Calculated properties

r2SCAN predicts that selenium substituting for chlorine (site 5 of 6) in AgCl$_{6}$Li$_{2}$Mn [P1, no. 1] (x_Se = 16.7%) (remark: doubtful) has a lattice parameter a of 6.325 Å, a unit cell dimension b of 6.401 Å, a lattice constant c of 6.876 Å, a ⟨d$_{NN}$⟩ (dopant site, 4-fold coordination) of 2.622 Å and a change in average atomic volume of 1.651 %.
r2SCAN+D3(BJ) predicts that a sheet of HfZrSe2Te2 [Pm] (1 layer) has a cleavage energy E$_{cl}$ of 0.34 J/m2.
EAM (force field) gives Co$_{4}$NiPd [Amm2, no. 38] (remark: without LO-TO splitting) a highest optical phonon frequency at Γ of 296 1/cm.
HSE06 predicts that the As$_{2}$O$_{6}$Ra(11$\bar{2}$0) surface [P$\bar{3}$1m, no. 162] (9.9 Å thick) has an avg. NN distance r$_{NN}$ of 1.877 Å, a slab thickness between the outermost nuclei of 9.546 Å and a shortest nearest-neighbor distance of 1.646 Å.
LDA predicts that gold substituting for aluminum in rhombohedral AlBiO$_{3}$ [R3c, no. 161] (1 of 8 replaced) has a net spin magnetization integrated over the cell of 1.998 μB and a highest spin moment of any atom of 0.865 μB.
HSE12s gives the Ag$_{2}$GeSTe$_{2}$(010) surface [Cmc2$_{1}$, no. 36] (3.6 Å thick) a VBM depth below vacuum of 5.82 eV.
HSE06 predicts that neutral cobalt on the silicon site (next to 5 Co, 2 Fe and 6 Si) in Co$_{3}$FeSi$_{4}$ [R3, no. 146] (32-atom supercell) has a D(E) averaged from about 0.4 eV below to about 0.4 eV above E$_{F}$ of 0.119 states/eV per atom, a spin polarisation near the Fermi level of 77.98 %, a net spin magnetization integrated over the cell of 13 μB and a highest spin moment of any atom of 2.008 μB.
r2SCAN+D3(BJ)-ATM gives a neutral Sn-on-Pd antisite (site 1 of 3) in Pd5Sn [Cmmm] (36-atom cell) a D(E) averaged from about 0.4 eV below to about 0.4 eV above E$_{F}$ of 0.552 states/eV per atom.
r2SCAN+D3(BJ)-ATM gives cadmium substituting for sodium in CsNaSe [P4/nmm, no. 129] (1 of 8 replaced) a substitution energy of 2.19 eV.
HSE06 predicts that neutral gallium on the aluminum site (site 5 of 5) in Al$_{5}$As$_{6}$Ga$_{2}$P [Cm, no. 8] (28-atom supercell) has an average nearest-neighbor outward relaxation at the defect site of 0.004 Å and a largest displacement magnitude among host-lattice atoms of 0.004 Å.
r2SCAN+SOC gives the (110) surface of La2AuGe [P4/mmm] (7.7 Å film) an E$_{vac}$ − E$_{F}$ of 3.41 eV.
r2SCAN gives PPd$_{6}$Sb$_{2}$ [P31m, no. 157] a D(E) averaged from about 0.4 eV below to about 0.4 eV above E$_{F}$ of 0.522 states/eV per atom.
PBEsol gives NiSi$_{4}$Ti$_{2}$Zr [Pm, no. 6] a bulk elastic modulus of 154 GPa.
r2SCAN gives Mn2RhSe4 [P1] a lattice parameter a of 3.703 Å, a unit cell dimension b of 6.423 Å and a lattice constant c of 6.965 Å.
r2SCAN predicts that Fe$_{2}$Si$_{2}$U [I4/mmm, no. 139] has a D(E) averaged from about 0.4 eV below to about 0.4 eV above E$_{F}$ of 0.674 states/eV per atom, a spin polarisation near the Fermi level of 27.12 % and a highest spin moment of any atom of 1.976 μB.
mTASK predicts that hydrogen substituting for oxygen (site 2 of 3) in MoO$_{5}$Zr [C2/c, no. 15] (1 of 20 replaced) has a net spin magnetization integrated over the cell of 0.998 μB and a highest spin moment of any atom of 0.914 μB.
LDA predicts that the GaIn$_{2}$Te$_{3}$(100) surface [I4/mmm, no. 139] (8.6 Å thick) has a D(E) averaged from about 0.2 eV below to about 0.2 eV above E$_{F}$ of 0.385 states/eV per atom.
PBEsol+U+SOC predicts that neutral interstitial sulfur in Li$_{2}$S$_{3}$U [C2/m, no. 12] (36-atom supercell) (remark: doubtful: the moment doesn't fit the electron count, so bands are partly filled on this k-mesh) has a net spin magnetization integrated over the cell of 7.769 μB, a highest spin moment of any atom of 1.485 μB and a maximum absolute local orbital moment of 3.355 μB.
r2SCAN+rVV10 predicts that LiSO3F [C2/m] has a ΔH$_{f}$ of -1.98 eV/atom.
PBEsol predicts that Fe2Pt2PdMn3 [C2/m] has a lattice parameter a of 7.363 Å, a unit cell dimension b of 7.469 Å, a lattice constant c of 5.338 Å, a crystal density of 12.04 g cm⁻³, an avg. NN distance r$_{NN}$ of 2.622 Å and a mean Mn–neighbor distance (12 nearest neighbors) of 2.663 Å.
r2SCAN gives the CaPb$_{2}$Te$_{3}$(010) surface [Immm, no. 71] (9.6 Å thick) a γ$_{surf}$ of 0.29 J/m2.
r2SCAN predicts that cobalt substituting for copper (site 2 of 3) in AgCu$_{7}$ [Fmmm, no. 69] (1 of 28 replaced) (remark: doubtful) has a net spin magnetization integrated over the cell of 1.681 μB.
HSE12 predicts that a sheet of InRhF6 [C2/m] (1 layer) (remark: doubtful) has a reciprocal of the direction-averaged inverse hole effective mass of 4.539 m₀.
r2SCAN gives iridium substituting for aluminum in NiAs-type AlP [P6$_{3}$/mmc, no. 194] (x_Ir = 4.17%) a D(E) averaged from about 0.4 eV below to about 0.4 eV above E$_{F}$ of 0.122 states/eV per atom.